| compound | symmetry | case | method | result |
|---|---|---|---|---|
| Be2GeSiP4 | I-4 | - | r2SCANh | formation energy -0.41 eV per atom |
| CaThBr6 | Pmma | - | r2SCAN+rVV10 | calculated band gap 2.59 eV |
| BaTi2O5 | C2 | - | DD-r2SCANH with spin-orbit coupling | excess of the least direct gap over the band gap by DD-r2SCANH 0.52 eV |
| HfTi2C2 (10-1) surface | C2/c | slab: large | BEEF-vdW, on RPBE's structures | adsorption energy of Cl by BEEF-vdW -2.77 eV |
| CaBi2O(BO3)2 | Pnma | - | HSE06 | volume 13.2 Å³ per atom |
| U2Al | P6/mmm | - | r2SCAN, from the Fermi surface | mean plasma frequency 4.70 eV |
| Ni2HfGa | Fm-3m | - | r2SCAN | magnetic moment 0.00 μB per atom |
| ZrTiMo (121) surface | Imma | - | r2SCAN | work function 3.77 eV |
| MnGa2 | P4/mmm | double counting: fixed, kelvin: 600 | r2SCAN+DMFT at 600 K with a fixed double counting | magnetic ions' share of the states at the poorer edge of the gap by DMFT, taken as 0 if there is no gap or a wide band sets it 0.00 % |
| Hf2C | Fd-3m | no spin | r2SCAN | shear modulus 79.1 GPa; Young's modulus 202 GPa |
| CuAgZn2 | P4/mmm | neutral Cu vacancy, Cu-rich | r2SCAN | formation energy 0.32 eV |
| Pd3S4 | R-3m | (0001) surface, sites: 1 | RPA, on RPBE's structures | adsorption energy of H in the RPA -0.11 eV; adsorption energy of OOH in the RPA 4.13 eV; adsorption energy of H less that of OOH in the RPA -4.24 eV |
| BaIr2 | P6/mmm | - | r2SCAN | magnetisation 0.00 T; size of the spin polarisation at Fermi level 0.00 % |
| anatase TiO2 | - | Co in an interstitial position (Co_i) | the study of a defect (r2SCAN, against HSE06's band edges) | defect's formation energy in mid-gap, under the growth that favours it -1.51 eV; interstitial's formation energy in mid-gap, from its element -1.51 eV |
| BiNi2ScO6 | R3 | neutral O vacancy (V_O) | r2SCAN | change of the net moment by a vacancy 0.00 μB |
| CdGeBi2 | I-42d | - | r2SCAN+rVV10 | density 7.32 g/cm³; energy above competing phases 167 meV/atom; cohesive energy 2.45 eV/atom; states at Fermi level 0.07 per eV per atom |